Formula; Symmetry; System; Method; Remark; Result; measured
CuIrNb2O8; Imm2; -; DFT-r2SCAN; -; "largest local moment 0.75 μ_B; saturation magnetization 0.17 T; spin polarization ratio at the Fermi energy (absolute value) 71 %; FM stabilisation energy against the most favourable competing order 5 meV per magnetic atom"; -
L12 Co3Ta; Pm-3m; -; DFT-PBEsol; -; formation enthalpy -0.28 eV atom⁻¹; -
BN2U; P2_1/m; -; DFT-r2SCAN; -; volume 14.1 Å³ per atom; -
Cm2Mn2Ga; Immm; -; the free ion's multiplets; -; effective magnetic moment of the free f ion at 300 K 7.7 μ_B; -
Br6CsSnTl; F-43m; -; HSEsol; -; formation enthalpy -1.10 eV atom⁻¹; -
wakefieldite-(Nd) (NdO4V); -; element: Li; DFT-r2SCAN; 4f levels left out; calculated bandgap of the Li-filled structure 0.87 eV; -
SbBO3; P213; -; DFT-PBE; -; formation enthalpy -1.85 eV atom⁻¹; -
Ba2BiFeO6; R-3m; -; r2SCAN+U; -; "crystal density 7.41 g/cc; energy relative to competing phases 24 meV per atom; density of states at the Fermi level 0.03 per eV per atom"; -
CdClCsF2; P4/mmm; -; DFT-r2SCAN; -; "crystal density 4.86 g/cc; energy relative to competing phases 89 meV per atom; cohesive energy of the solid 3.29 eV atom⁻¹"; -
CaCl7CsTh; Cmcm; -; r2SCAN+rVV10; -; volume 29.1 Å³ per atom; -
CdGeN2; I-42d; -; r2SCAN+rVV10; -; formation enthalpy -0.16 eV atom⁻¹; -
Co2S3; Pbcn; -; DFT-PBE; -; formation enthalpy -0.41 eV atom⁻¹; Co2S3 (phase not stated): formation enthalpy = -51 kcal/mol (298 K)